First-principles data

| Formula | Functional | Result |
|---|---|---|
| Si(111)/SiO2 interface (model A) with Si hopping via O-Si⁴⁺-O around site 12 (θ(Si-O-Si) = 133°, 130°) | HSE06 (CP2K, on relaxed structures) | energy of formation relative to the atom in the silicon crystal 4.72 eV; migration energy 0.0888 eV |
| P atom moving along O-Si⁴⁺-O around site no. 19 (Si-O-Si bridges of 139° and 147°) at the interface between Si(110) and SiO2 in structural model A under a strain of +4.4% | PET-MAD (a learned potential) | reaction energy ΔE for the diffusion step -1.16 eV; migration energy 0.497 eV |
| Σ5(310) grain boundary in molybdenum with sulfur atoms occupying interstices 1 and 3 | r²SCAN | segregation energy per defect -2.45 eV; grain boundary excess energy -3.15 J m-2; excess free volume 1.89 Å |
| oxygen on a monolayer of Pb on Pb on Y(0001) | PET-MAD (a learned potential) | adsorption energy ΔE_O at θ = 1/4 ML -2.58 eV; oxygen adsorption energy for the coverage step from 1/4 to 1/2 ML -2.78 eV; adsorption energy E_ads of the O added between 1/2 and 1 ML -2.36 eV; O–surface stretching frequency at 1/4 ML 248 cm-1 |
| Cu Σ11(332) boundary containing one loose-site vacancy per 2-fold cell | PET-MAD (a learned potential) | segregation energy per defect 0.0414 eV; grain boundary excess energy 1.10 J m-2; excess free volume 0.405 Å |
| boron impurity in a cavity of the amorphous Ti0.50(Si,Ge)0.50 overlayer at its contact with the Si0.5Ge0.5 substrate (site 3, neighbouring 3 Ti, 4 Ge and 1 Si, sample 16) | a tunnelling model on HSE06 + spin-orbit coupling | log₁₀(ρ_c in Ω·cm²) -9.15 |
| O jump O → Si⁴⁺ → SiH2 (SiH2 in place of O) in Si(110)/SiO2 interface model D (around no. 2, Si-O-Si bond angles of 115° and 130°) | HSE | reaction energy ΔE for the diffusion step -5.82 eV; migration energy 0.518 eV |
| S dopant occupying Si site 2 in the film of an a-Ti0.50(Si,Ge)0.50-on-Si0.5Ge0.5 contact (coordination 4 Ti + 1 Ge + 3 Si, sample 24) | r2SCAN (VASP, relaxed) | energy of segregation from the bulk -1.95 eV; Φ_Bn shift 0.0374 eV; dopant-induced volume change 7.50 Å^3 |
| O–Si⁴⁺–NH migration path for phosphorus at the Si(111)–SiO2 boundary (NH in place of O, model A, site 37, θ(Si–O–Si) = 159° and 132°) | r2SCAN (VASP, on a learned potential's structure) | reaction energy ΔE for the diffusion step 0.667 eV; migration energy 3.73 eV |
| Mo Σ13(510) GB with two B interstitials (sites 1 and 2) | PET-MAD (a learned potential) | segregation energy per defect -2.71 eV; grain boundary excess energy -1.74 J m-2; excess free volume 0.567 Å |
| B-segregated Σ13(510) tungsten grain boundary (interstitial position 1) | r2SCAN (our DFT code, on a learned potential's structure, lead ang: 30) | resistance-area product 1.073 fΩ m² |
| phosphorus dopant replacing silicon at site 1 of atomic plane 5 (coordinated by 4 Si) at the interface between silicon and amorphous Ti0.50Si0.50, sample 3 | a tunnelling model on HSE06 + spin-orbit coupling | log₁₀(ρ_c in Ω·cm²) -9.57 |
| O2 on Ir(111), with oxygen at 3/8 ML, away from the pair | the mean of r2SCAN and BEEF-vdW | ΔE‡(O2 dissociation) 0.00 eV; O2 adsorption energy (dissociative) -1.87 eV; work function prior to adsorption of O2 6.06 eV |
| Sb for Si in plane 2 (site 1, with 1 Ti and 4 Si as neighbours) at a contact of amorphous Ti0.50Si0.50 on Si, sample 11 | a tunnelling model on r2SCAN (VASP, relaxed) | log₁₀(ρ_c in Ω·cm²) -9.31 |
| indium dopant replacing silicon at site 1 of atomic plane 4 (coordinated by 4 Si) at the interface between silicon and amorphous Ti0.50Si0.50, sample 11 | a tunnelling model on r2SCAN (VASP, relaxed) | log₁₀(ρ_c in Ω·cm²) -9.22 |
| In_Si defect coordinated to 2 Ge and 2 Si at site 1 in plane 4 of Si0.5Ge0.5/a-Ti0.50(Si,Ge)0.50 junction sample 17 | r2SCAN (VASP, relaxed, k points: 6, spin orbit: False) | energy of segregation from the bulk -0.341 eV; Φ_Bn shift 0.455 eV; dopant-induced volume change 6.92 Å^3 |
| Σ3(112) tungsten boundary with one H atom inserted in cavity 1 and another in cavity 3 | PET-MAD (a learned potential) | segregation energy per defect -0.554 eV; excess free volume 0.357 Å |
| O on Be(0001) under -1.5% strain | r2SCAN (our DFT code, free layers: 2, k points: 12, layers: 4) | adsorption energy ΔE_O at θ = 1/4 ML -3.92 eV; oxygen adsorption energy for the coverage step from 1/4 to 1/2 ML -3.64 eV; adsorption energy E_ads of the O added between 1/2 and 1 ML -1.05 eV; work-function change Δφ at 1/4 monolayer 0.30 eV |
| coincidence site lattice grain boundary in molybdenum (Σ = 17, (334) boundary plane) | PET-MAD (a learned potential) | grain boundary excess energy 1.80 J m-2; excess free volume 0.150 Å |
| pathway for BF insertion into the H3Si-OH bond | HSE06 (PySCF) | dissociation energy of the complex back to reactants 2.38 kJ/mol; insertion barrier height 16.69 kJ/mol; reaction energy ΔE -264.21 kJ/mol |
| Ge migration along Si⁰–C–NH (C replacing Si¹⁺, NH replacing O) at the Si(110)/SiO2 interface under +6.0% strain (model A, entry 46, Si–Si bond length 2.36 Å, Si–O–Si bond angle 146°) | PET-MAD (a learned potential) | reaction energy ΔE for the diffusion step -0.260 eV; migration energy 0.211 eV |
| S hopping along Sn(for Si¹⁺)-Te(for O)-Ge(for Si⁴⁺) at a Si(111)/SiO2 interface, model C (across 30: Si-O-Si 144°) | HSE | reaction energy ΔE for the diffusion step -0.033 eV; migration energy 0.779 eV |
| O* on the Re(0001)-supported Ni monolayer | PET-MAD (a learned potential) | adsorption energy ΔE_O at θ = 1/4 ML -3.59 eV; oxygen adsorption energy for the coverage step from 1/4 to 1/2 ML -2.93 eV; adsorption energy E_ads of the O added between 1/2 and 1 ML -1.74 eV; O–surface stretching frequency at 1/4 ML 261 cm-1 |
| in-film S-on-Si substitution with 4 Ti and 3 Si neighbours at the a-Ti0.50Si0.50-on-Si contact (site 1, wide sample 1) | r²SCAN | dopant-induced volume change 5.91 Å^3; E_res after dopant removal 0.024 eV; abs(ΔV) remaining after removal of the dopant 2.2 Å^3 |